DFT results

collision-limit rate theory on PBE0-D3(BJ)//ωB97X-D3(BJ) predicts that the reaction of CuI with HCOOH to form Cu(HCOO) and HI in the gas phase (remark: the same calculation in ωB97M-V missed its lab check on rates; no saddle was found, and the real rate may be far lower) has a log10 of an upper limit on the rate constant (cm³ molecule⁻¹ s⁻¹) at 100 °C in the high-pressure limit of -23.1, a log10 of an upper limit on the rate constant (cm³ molecule⁻¹ s⁻¹) at 200 °C in the high-pressure limit of -20.3, a log10 of an upper limit on the rate constant (cm³ molecule⁻¹ s⁻¹) at 300 °C in the high-pressure limit of -18.4 and a log10 of an upper limit on the rate constant (cm³ molecule⁻¹ s⁻¹) at 400 °C in the high-pressure limit of -17.1. scalar-relativistic ωB97M-V predicts that a single gas-phase pair of neutral Br and Ir atoms (head-on impact, CM-frame energies, lowest electronic state obtained) (remark: not checked against measurements) has a minimum internuclear distance at a collision energy of 300 eV of 0.931 Å, a minimum internuclear distance at a collision energy of 1000 eV of 0.689 Å and a minimum internuclear distance at a collision energy of 3000 eV of 0.508 Å. DFT-r2SCAN predicts that the point defect Agᵢ in β-silicon nitride (P6₃/m) (spin-polarized, total moment 0 μB at charge state -1 and 1 μB at charge state -2) (remark: one charge is never the lowest (negative U); one vibration describes it poorly; from an extrapolated curve; such values missed their lab check) has a Huang–Rhys factor in charge state -2, starting from the geometry of charge state -1 of 47. RPBE//rev-vdW-DF2 gives CHCCH on the Si-terminated (101̄2) surface of TaSi₂ (remark: the same calculation in rev-vdW-DF2 missed its lab check; the surface itself rearranges) a ΔEf [CH₄(g)/H₂(g) reference] of 4.13 eV. transition-state theory on ωB97M-V//r2SCAN+rVV10 gives the reaction Si-H* + Hf(NEtMe)4 → Si-Hf(NEtMe)3* + HNEtMe (ligand exchange on a hydrogen-ended surface) on Si(100) (2×1) surface with two H per dimer, one on each dimer atom (1.18 nm² surface cell) (remark: not checked against measurements; a lower path may exist; crowded by its periodic images; the products lie above the transition state) a lg(k/s⁻¹), adsorbed state → TS, at 100 °C of 1.4, a lg(k/s⁻¹), adsorbed state → TS, at 200 °C of 3.8, a lg(k/s⁻¹), adsorbed state → TS, at 300 °C of 5.4 and a lg(k/s⁻¹), adsorbed state → TS, at 400 °C of 6.5. LAK on r2SCAN geometries gives an O atom (of a hydroxyl; neighbours Ga at 1.89 Å (which has 4 O), Zn at 2.02 Å (4 O); H at 0.966 Å; 0.97 Å from the defect) at an O vacancy holding two H (charge +2; as one H on metal and a hydroxyl; the missing O was bonded to 2 In and 1 Zn; nearest metals In at 2.0 Å, Zn at 2.5 Å, Zn at 2.8 Å, Zn at 3.7 Å and Ga at 4.0 Å) in underdense amorphous InGaZnO₄ of density 4.75 g/cm³ (remark: such values missed their lab check; a learned potential made the glass; includes a lasting rearrangement of the glass) a ¹⁷O quadrupole coupling constant (C_Q) of -7.14 MHz and a η (EFG) of 0.61. DFT-r2SCAN gives interstitial H at the C core of the Frank partial of vacancy type in silicon carbide (SiC) (P6₃mc) (4H polytype, b = 1/4[0001], ξ along ⟨11-20⟩, faulted (0001) plane, lowest-energy core among those searched, 12.3 Å line length per defect) (remark: this method missed its lab check in Si) a binding energy to the dislocation (positive = attractive) at a Fermi level 0.57 eV above the VBM of 2.26 eV and a binding energy to the dislocation (positive = attractive) at a Fermi level 1.74 eV above the VBM of 2.05 eV. r2SCAN+rVV10 predicts that a normal C-C bond near the interface between SiO₂ and the polar faces of 4H-SiC (model 4) (1.1 Å into the 4H-SiC from interface 1, the Si face, (0001), of 4H-SiC against SiO2, total charge 0, reaction: C-C + HCl → C-Cl + H-C) (remark: one path at one site in one model; not checked against measurements) has an initial-state energy, EIS, with the lone neutral site and HCl in the gas phase as the energy zero of 0.59 eV and a saddle-point energy relative to the neutral site and HCl at infinite separation of 4.99 eV. RPBE//rev-vdW-DF2 gives an adlayer of SiH3 on Si-terminated TiSi(210) (axes b < c < a) (0.97 nm² cell) (remark: not checked against measurements; at best metastable in rev-vdW-DF2) an average formation energy per adsorbate at a coverage of 7.2 nm⁻², relative to gas-phase SiH₄ and H₂ of 0.03 eV. ωB97M-V//ωB97X-D3(BJ) gives gas-phase cleavage of the parent ion PtBr₂⁺ into the fragment ion PtBr⁺ and atomic Br (remark: not checked against measurements; a ground state's spin is unsure) a reaction energy for dissociation at 0 K of 1.99 eV. DFT-r2SCAN gives Al_Si at the Σ11 (113)[11̄0] symmetric tilt grain boundary in CaF2-type NiSi₂ (solute swapped for a Si atom 1.3 Å from the plane of the boundary, one per 0.72 nm² of boundary area) (remark: not checked against measurements) an impurity segregation energy with respect to a substitutional lattice site in bulk NiSi₂ (negative if bound) of 0.28 eV. binary-encounter-Bethe (BEB) theory on Hartree-Fock orbitals with an ωB97M-V threshold gives gaseous WOS (name: oxosulfidotungsten) (remark: not checked against measurements; Hartree-Fock's electronic state may differ from DFT's; a ground state's spin is unsure; spin-contaminated) a total ionization cross section at an incident electron energy of 70 eV of 10.0 Å², a total ionization cross section at an incident electron energy of 100 eV of 9.58 Å², a total ionization cross section at an incident electron energy of 200 eV of 7.51 Å², a total ionization cross section at an incident electron energy of 500 eV of 4.40 Å² and a total ionization cross section at an incident electron energy of 1000 eV of 2.66 Å². ωB97M-V/SMD//B3LYP-D4 predicts that Si–O bond cleavage in Si(OSiH₃)(OH)₂-OSiH₃ (a cluster model of SiO₂) by HF in aqueous solution (2 extra explicit H2O, [etchant] = 1 M, associative pathway) (remark: this method missed its lab check) has an electronic energy of the reactant complex relative to the isolated reactants of -35.5 kJ mol⁻¹, an electronic energy of the first transition structure (Si–F formation accompanied by 2 H transfers) measured from the reactants at infinite separation of -6.2 kJ mol⁻¹, a first-intermediate (adduct) electronic energy relative to the free reactants of -22.7 kJ mol⁻¹, an electronic energy of TS2 (H transfer) relative to the separated reactants of -21.2 kJ mol⁻¹, an E_elec rel. to isolated reactants (2nd intermediate, adduct) of -31.0 kJ mol⁻¹ and a ΔE(TS3, Si–O cleavage) relative to isolated reactants of -23.5 kJ mol⁻¹. r2SCAN+rVV10//rev-vdW-DF2 gives the reaction tmeda* → CH3N(CH2)CH2CH2N(CH3)CH3* + H* on Co/Si-terminated CoSi(100) (tmeda: tetramethylethylenediamine) (remark: the same calculation in rev-vdW-DF2 missed its lab check; the slab's lower magnetic state isn't used) a forward activation barrier from the adsorbed reactant of 0.77 eV and a transition-state level on the energy profile, with the gas-phase reactant as zero of -1.52 eV. RPBE//r2SCAN+rVV10 predicts that the etch reaction CdF2(s) + CH3COOH(g) → CdF(CH3COO)(g) + HF(g) of bulk CdF2 (Fm-3m) (remark: only r2SCAN+rVV10 has a lab check's verdict) has an energy change of the overall reaction per etched atom of 1.33 eV. transition-state theory on r2SCAN+rVV10 gives the reaction H* + H* → H2(g) (recombinative desorption) at the two atoms of one dimer (Si-H and Sn-H) on otherwise clean Si(001)-2×1 (2.36 nm² cell) (remark: this method missed its lab check on barriers; the surface rearranged as it relaxed) a common logarithm of the reaction rate constant over the barrier (s⁻¹) at T = 400 °C of 1.9, a common logarithm of the reaction rate constant over the barrier (s⁻¹) at T = 600 °C of 4.6, a common logarithm of the reaction rate constant over the barrier (s⁻¹) at T = 800 °C of 6.2 and a common logarithm of the reaction rate constant over the barrier (s⁻¹) at T = 1000 °C of 7.4. scalar-relativistic CCSD(T) gives a single gas-phase pair of neutral Ar and La atoms (state: lowest found, energy reference: free atoms) (remark: not checked against measurements) an interatomic potential at 1.5 Å of 31.09 eV, an interatomic potential at 1.6 Å of 22.30 eV, an interatomic potential at 1.8 Å of 11.46 eV, an interatomic potential at 2 Å of 5.816 eV, an interatomic potential at 2.4 Å of 1.469 eV and an interatomic potential at 2.6 Å of 0.721 eV. r2SCAN+rVV10 gives wurtzite-structure AlN with 16.7% of its cation sites occupied by Cr (no applied stress, one SQS realization with cell contents Al₄₀Cr₈N₄₈) an effective coordination number of Al of 4.0, a mean bond length of aluminum atoms of 1.889 Å, an effective coordination number of Cr of 4.0, a mean bond length of chromium atoms of 1.960 Å, an effective coordination number of N of 4.0 and a mean bond length of nitrogen atoms of 1.899 Å. HSE06 ΔSCF on r2SCAN+rVV10 geometries gives a surface Ge atom (bonded to 3 Ge, and to Cl of the adsorbate; 0.5 Å below the adsorbate-free surface's top heavy atom; one of 2 alike) beside reacted Cl2 (split into 2 × Cl (on Ge)) on bare Ge(100), with buckled dimers (p(2×2)) (coverage 0.78 per nm²) (remark: a 3p hole stands in for the 3d one; other products may be lower) a Ge 3d5/2 core-electron binding energy (CEBE) from the adsorbate-free substrate's vacuum level on a scale anchored to one measured line of 34.29 eV and a Ge 3d5/2 binding energy shift relative to the substrate peak of 0.47 eV. RPBE//r2SCAN+rVV10 gives the reaction In* + 3 F* + Zn(C2H5)2(g) → In vacancy + InF2(C2H5)(g) + ZnF(C2H5)(g) at a top In atom (originally bonded to 6 F) on InF₃ (011̄2) surface (1.17 nm² surface cell) (remark: r2SCAN+rVV10 missed its lab check on which materials etch) an energy change of the overall reaction per etched atom of 2.50 eV. r2SCAN+rVV10 gives wurtzite-structure GaN with 25% of its cation sites occupied by Fe (cell and ions relaxed to zero stress, one Ga₃₆Fe₁₂N₄₈ SQS cell, single ferroelectric domain) (remark: not checked against measurements; the gap is narrow, which makes responses unsure; an electronic state is unsure) a piezoelectric tensor element e33 of 0.81 C m⁻², a piezoelectric tensor element e31 of -0.42 C m⁻², a piezoelectric tensor element e15 of -0.24 C m⁻² and a piezoelectric stress constant e31,f of a clamped thin film of -0.68 C m⁻². DD-r2SCAN gives the point defect Va_O in quartz (silica) (P3₂21) (energetically preferred configuration in each charge state) (remark: not checked against measurements) a (0/+2) level relative to the valence band maximum of 4.20 eV, a linear pressure coefficient of ε(+2/0) − E_VBM of -19 meV/GPa and a linear pressure coefficient of E_CBM − ε(+2/0) of 148 meV/GPa. HSE06 on r2SCAN+rVV10 geometries predicts that a free-standing (100)-cut membrane of rutile-structured SnO₂ (P42/mnm) comprising 3 cationic layers (adsorbate-free) (remark: not checked against measurements; the k-mesh can miss a band edge) has an Eea relative to the bulk conduction-band edge (mean of both sides) of 6.29 eV. transition-state theory with Eckart tunneling on PW6B95-D3(BJ)//ωB97X-D3(BJ) predicts that gas-phase ligand exchange between SiCl₄ and Si₂H₆ to form SiHCl₃ and SiH₃SiH₂Cl (remark: not checked against measurements) has a log10 rate constant (cm3 molecule-1 s-1, 100 °C, high-P limit) of -37.6, a log10 rate constant (cm3 molecule-1 s-1, 200 °C, high-P limit) of -32.6, a log10 rate constant (cm3 molecule-1 s-1, 300 °C, high-P limit) of -29.3 and a log10 rate constant (cm3 molecule-1 s-1, 400 °C, high-P limit) of -27.0.